{"formula": "NaCr5Se8", "sg": "C2/m", "xc": "r2SCAN meta-GGA", "density [g/cm³]": 5.11, "energy above competing phases [meV/atom]": 45, "cohesive energy [eV/atom]": 3.63}
{"formula": "Ba2InTaO6", "sg": "Fm-3m", "xc": "HSE06 hybrid DFT", "computed band gap [eV]": 5.9}
{"formula": "BaMn2S3", "sg": "Cmcm", "xc": "DFT (PBE)", "net magnetic moment [μB/atom]": 0.0}
{"formula": "Ca3(BO3)2", "sg": "R-3c", "experimental value": "formation enthalpy = -3429.1 kJ/mol (298 K)", "xc": "r2SCAN meta-GGA", "formation energy [eV/atom]": -3.1}